Simulation summary

Task: estimate the r²SCAN result for BaMg2AgZn (I4mm).
Answer: nearest neighbours (Ag–Zn) 2.80 Å, nearest neighbours (Mg–Zn) 2.86 Å and nearest neighbours (Ba–Zn) 3.52 Å

Task: estimate the r²SCAN result for orthorhombic CaPdGa4 (Cmcm, orthorhombic).
Answer: nearest neighbours (Pd–Ga) 2.47 Å, nearest neighbours (Ga–Ga) 2.66 Å and nearest neighbours (Ca–Ga) 2.91 Å

Task: estimate the r²SCAN result for monoclinic Rb2(H3PO4)(SeO4) (Pc, monoclinic).
Answer: nearest neighbours (H–O) 1.02 Å, nearest neighbours (P–O) 1.48 Å, nearest neighbours (Se–O) 1.63 Å and nearest neighbours (Rb–O) 2.87 Å

Task: estimate the r²SCAN result for TiRhP (Pnma).
Answer: nearest neighbours (Rh–P) 2.33 Å and nearest neighbours (Ti–P) 2.57 Å

Q: What does r²SCAN+rVV10 give for CrTe2F (R-3m)?
A: The nearest neighbours (Te–F) is 2.27 Å and the nearest neighbours (Cr–Te) is 2.71 Å.

Q: What does r²SCAN give for cubic Rb2KAlF6 (Fm-3m, cubic)?
A: The nearest neighbours (Al–F) is 1.82 Å, the nearest neighbours (K–F) is 2.51 Å and the nearest neighbours (Rb–F) is 3.08 Å.

Q: What does r²SCAN+U give for monoclinic Sr2NpO5 (C2/c, monoclinic)?
A: The nearest neighbours (Np–O) is 1.96 Å and the nearest neighbours (Sr–O) is 2.45 Å.

Q: What does r²SCAN+rVV10 give for triclinic C8H14CaN4O8S2 (P-1, triclinic)?
A: The nearest neighbours (Ca–O) is 2.33 Å.

Q: What does r²SCAN give for orthorhombic Fe3Ni2Rh (Cmmm, orthorhombic)?
A: The nearest neighbours (Fe–Ni) is 2.49 Å, the nearest neighbours (Fe–Rh) is 2.55 Å and the nearest neighbours (Ni–Rh) is 2.57 Å.

Task: estimate the r²SCAN+rVV10 result for trigonal Th2PuSe3 (P-3m1, trigonal).
Answer: nearest neighbours (Pu–Se) 2.93 Å and nearest neighbours (Th–Se) 2.95 Å

Task: estimate the r²SCAN result for tetragonal Ca2Ir3AgGe4 (P-4m2, tetragonal).
Answer: nearest neighbours (Ir–Ge) 2.42 Å, nearest neighbours (Ag–Ge) 2.55 Å and nearest neighbours (Ca–Ir) 3.25 Å

Task: estimate the r²SCAN+rVV10 result for monoclinic Rb2TlSbCl6 (P2_1/c, monoclinic).
Answer: nearest neighbours (Sb–Cl) 2.65 Å, nearest neighbours (Tl–Cl) 3.06 Å and nearest neighbours (Rb–Cl) 3.25 Å

Q: What does r²SCAN give for trigonal TiCu2P2 (P-3m1, trigonal)?
A: The nearest neighbours (Cu–P) is 2.27 Å and the nearest neighbours (Ti–P) is 2.57 Å.

Q: What does r²SCAN+U give for monoclinic LiIn2NpCl6 (C2/m, monoclinic)?
A: The nearest neighbours (Li–Cl) is 2.55 Å, the nearest neighbours (Np–Cl) is 2.73 Å and the nearest neighbours (In–Cl) is 3.20 Å.

Q: What does r²SCAN give for tetragonal SrCuIn6 (P4/mmm, tetragonal)?
A: The nearest neighbours (In–In) is 2.75 Å, the nearest neighbours (Cu–In) is 2.81 Å and the nearest neighbours (Sr–In) is 3.65 Å.

Task: estimate the r²SCAN result for hexagonal HfCuZn (P-6m2, hexagonal).
Answer: nearest neighbours (Cu–Zn) 2.46 Å and nearest neighbours (Hf–Zn) 2.88 Å

Q: What does r²SCAN+rVV10 give for orthorhombic LaGeBi (Cmcm, orthorhombic)?
A: The nearest neighbours (Ge–Ge) is 2.62 Å, the nearest neighbours (Bi–Bi) is 3.10 Å and the nearest neighbours (La–Ge) is 3.24 Å.

Q: What does r²SCAN give for monoclinic Ba8Pd2In3 (C2/m, monoclinic)?
A: The nearest neighbours (In–In) is 3.07 Å, the nearest neighbours (Ba–Pd) is 3.14 Å and the nearest neighbours (Ba–In) is 3.47 Å.

Task: estimate the r²SCAN+rVV10 result for KIn2PuI6 (R3).
Answer: nearest neighbours (Pu–I) 3.09 Å, nearest neighbours (K–I) 3.40 Å and nearest neighbours (In–I) 3.42 Å

Task: estimate the r²SCAN result for tetragonal ZrSnO4 (I4_1/a, tetragonal).
Answer: nearest neighbours (Sn–O) 1.98 Å and nearest neighbours (Zr–O) 2.13 Å

Task: estimate the r²SCAN result for SrNbAsO6 (P312).
Answer: nearest neighbours (As–O) 1.84 Å, nearest neighbours (Nb–O) 1.99 Å and nearest neighbours (Sr–O) 2.55 Å

Task: estimate the r²SCAN result for orthorhombic BaSrPbO4 (Cmcm, orthorhombic).
Answer: nearest neighbours (Pb–O) 2.13 Å, nearest neighbours (Sr–O) 2.43 Å and nearest neighbours (Ba–O) 2.48 Å

Task: estimate the r²SCAN result for orthorhombic Ni6ZnAl5 (Cmmm, orthorhombic).
Answer: nearest neighbours (Ni–Al) 2.46 Å and nearest neighbours (Ni–Zn) 2.49 Å

Task: estimate the r²SCAN result for orthorhombic Pd4CuAl (Cmmm, orthorhombic).
Answer: nearest neighbours (Pd–Cu) 2.56 Å and nearest neighbours (Pd–Al) 2.57 Å

Q: What does r²SCAN give for trigonal SrCuPdF6 (P312, trigonal)?
A: The nearest neighbours (Cu–F) is 2.03 Å, the nearest neighbours (Pd–F) is 2.17 Å and the nearest neighbours (Sr–F) is 2.44 Å.

Q: What does r²SCAN give for orthorhombic NbCrB4 (Immm, orthorhombic)?
A: The nearest neighbours (B–B) is 1.75 Å, the nearest neighbours (Nb–B) is 2.38 Å and the nearest neighbours (Cr–B) is 2.39 Å.

Task: estimate the r²SCAN result for rhombohedral TlBi(SO4)2 (R-3, rhombohedral).
Answer: nearest neighbours (S–O) 1.45 Å, nearest neighbours (Bi–O) 2.36 Å and nearest neighbours (Tl–O) 3.04 Å

Q: What does r²SCAN+rVV10 give for orthorhombic Ba3InBi3 (Cmce, orthorhombic)?
A: The nearest neighbours (In–Bi) is 2.93 Å, the nearest neighbours (Ba–In) is 3.47 Å and the nearest neighbours (Ba–Bi) is 3.57 Å.

Task: estimate the r²SCAN+U result for triclinic Cu2MnTi3(PO4)6 (P1, triclinic).
Answer: nearest neighbours (P–O) 1.49 Å, nearest neighbours (Ti–O) 1.87 Å, nearest neighbours (Mn–O) 1.89 Å and nearest neighbours (Cu–O) 2.02 Å

Task: estimate the r²SCAN result for rhombohedral Sr2Ni5Cu12 (R-3m, rhombohedral).
Answer: nearest neighbours (Ni–Ni) 2.35 Å, nearest neighbours (Ni–Cu) 2.42 Å and nearest neighbours (Sr–Ni) 3.04 Å

Task: estimate the r²SCAN result for monoclinic K2MoO3S (C2/m, monoclinic).
Answer: nearest neighbours (Mo–O) 1.75 Å, nearest neighbours (Mo–S) 2.24 Å and nearest neighbours (K–O) 2.73 Å

Task: estimate the r²SCAN result for hexagonal Y3IrAl3Ge2 (P-62m, hexagonal).
Answer: nearest neighbours (Ir–Al) 2.64 Å, nearest neighbours (Al–Ge) 2.76 Å and nearest neighbours (Y–Ir) 2.88 Å